Computed values

the (11-1) BaAg2GeSeS3 surface (space group P1, no. 1) (Ag-terminated, with SeS beneath, from the bulk band edges) was studied in r2SCAN+rVV10, where its ionization potential equals 4.65 eV.
A Cl monovacancy (V_{Cl}) in RbZn(HSeO3)2Cl (space group P2/c, no. 13) was studied in r2SCAN with HSE06 band edges, where its unpaired electrons (charge +1) equals 0.00, its unpaired electrons (charge 0) equals 1 and its unpaired electrons (charge -1) equals 0.00.
O on Cl's site in TaI2Cl2 (space group Immm) (in equilibrium with the phases into which the crystal would decompose) was studied in r2SCAN+rVV10 with HSE06 band edges, where its formation energy with Fermi level in mid gap equals 1.87 eV.
Within r2SCAN+rVV10, the (100) surface of La6SnP4 (space group Cmcm) (ending in La6SnP4 over La6SnP4) is found to have a surface energy of 1.30 J/m².